DFT results

Task: estimate the r2SCAN result for CdZn3Te4 (space group I-42m).
Answer: density ρ 5.65 g/cm3, energy relative to the most stable decomposition products 6 meV per atom and cohesion energy 2.38 eV per atom

Q: What does r2SCAN give for Mg2SbN (space group P6_3/mmc)?
A: The net spin moment is 0.00 μB per atom.

Q: What does HSE06 give for Tl4CdNb2O8 (space group P-4)?
A: The calculated E_gap is 2.72 eV.

Task: estimate the r2SCAN, from the Fermi surface result for Zn2PbN (space group P63/mmc).
Answer: ⟨ħω_p⟩ 5.68 eV